{"formula": "SrAl4O7", "sg": "C2/c", "case": "(100) surface", "xc": "r²SCAN+rVV10", "surface energy [J/m2]": 1.78}
{"formula": "AgPbBr3", "sg": "R3c", "case": "(01-15) surface", "xc": "r²SCAN+rVV10", "surface energy [J/m2]": 0.32}